Calculated properties

Crystal; Symmetry; System; Theory; Remark; Result
SnSi5; R32; -; DFT (PBEsol); -; lowest optical phonon at the zone centre (negative if imaginary) 61.81 cm⁻¹
IrPt4Ag3; #156; -; PET-OMat-S (machine-learned potential); -; bulk modulus 172 GPa
FePt6Au; #139; on the lattice of FePt6Cu; PBEsol+DMFT; -; "largest lasting moment of a d shell in the paramagnet 2.900 μB; largest instantaneous moment of a d shell 3.044 μB"
Rb3TaTe4; #217; +2.4% biaxial strain in the (001) plane; DFT-LDA; -; calculated smallest direct gap 1.293 eV
FrCrS2; #166; spins parallel; r2SCANh; -; net moment 0.75 μB/atom
Tl3SeO3F3; #160; -; r2SCAN meta-GGA; -; volume 17.5 Å³/atom
LaCuP; #194; -; HSE06 hybrid DFT; -; calculated band gap 0.00 eV
SnWS2Se2; #12; -; r2SCAN+rVV10; -; density of states within about 0.2 eV of the Fermi level 0.368 states/eV per atom
HfFe2Al; P4/mmm; P4/mmm order with 67% unlike pairs; TM; -; "density of states within about 0.4 eV of the Fermi level 0.879 states/eV per atom; largest spin moment on one atom 0.424 μB"
WCr4Mo2; R-3m; -; DFT (PBEsol); -; calculated band gap 0.00 eV
baddeleyite-type ScOF; -; +2% biaxial strain in the (001) plane; DFT-LDA; doubtful; hole mass (harmonic mean over directions) 1.552 m_e
Rh3Zn2As; #164; -; r2SCAN meta-GGA; -; energy of formation -0.45 eV/atom
SrCaAg2O4; #15; -; SevenNet-0+D3(BJ) (machine-learned potential); -; energy of formation -1.60 eV/atom
CuFe5Se8; #216; -; PBEsol+DMFT; -; calculated band gap 0.00 eV
Sb3Se4; #166; -; HSE12; -; calculated band gap 0.00 eV
Hf2GeSi2; #127; -; DFT (PBEsol); -; density of states within about 0.2 eV of the Fermi level 0.676 states/eV per atom